Computed values

tetragonal AgScCr2O8 (silver scandium chromium oxide) (I-4m2, #119), holes
functional: HSE06+SOC
Seebeck coefficient at 600 K (doping 1e+18 per cm³): 705 μV/K
Seebeck coefficient at 600 K (doping 1e+19 per cm³): 507 μV/K
Seebeck coefficient at 600 K (doping 1e+20 per cm³): 311 μV/K
Seebeck coefficient at 600 K (doping 1e+21 per cm³): 129 μV/K

tetragonal intermetallic VPt (P4/mmm, #123)
functional: DFT-r2SCAN
vibrational free energy (50 K): 32 meV/atom
vibrational free energy (100 K): 29 meV/atom
vibrational free energy (200 K): 11 meV/atom
vibrational free energy (298 K): -17 meV/atom
vibrational free energy (600 K): -147 meV/atom
vibrational free energy (1000 K): -379 meV/atom

Sr2Cu3O4Cl2 (I4/mmm)
functional: PBEsol+U
remark: without LO-TO splitting
highest zone-center phonon: 617 cm⁻¹

monoclinic YSnF7 (yttrium tin fluoride) (P2_1, #4)
functional: DFT-r2SCAN
highest phonon frequency: 654 cm-1
highest longitudinal phonon frequency at gamma: 646 cm-1